| Compound | System | Method | Remark | net charge on the attacked Nb by Bader partitioning [e] | net atomic charge of the leaving O from Bader analysis [e] | AIM charge on the fluorine atom from the reactant molecule [e] | Bader charge q(H) of the transferred atom [e] |
|---|---|---|---|---|---|---|---|
| Nb2O5 (amorphous) | reaction Nb-O + HF → Nb-F + H-O of one molecule with one Nb-O bond, reacted state of a reactive Nb–O bond of 1.88 Å, one chosen for a low product, attacked Nb bound to 5 O, leaving O bound to 2 Nb, angle 99° to the bond | r²SCAN+rVV10 | a learned potential made the glass; other bonds change too; the molecule splits at another bond first; the attacked bond doesn't fully break | 2.80 | -1.27 | -0.71 | 0.69 |